DFT results

formula & symmetry & method & result \\
\hline
ZnAgCu₂Mg₂Sc₂ & P4̄m2 & r2SCAN & ⟨ε2^inter⟩ (800–2500 nm) 33 \\
Al3TiN4 & Pm-3m & r2SCAN & unscreened plasma energy of the conduction electrons 4.58 eV; lowest plasmon energy ħω_pl 1.87 eV; width of the transparency window above the plasmon 2.02 eV; solar absorptivity of the opaque material 48 %; luminous transmittance of a 10 nm thick film 97 %; ⟨ε2^inter⟩ (800–2500 nm) 0.09 \\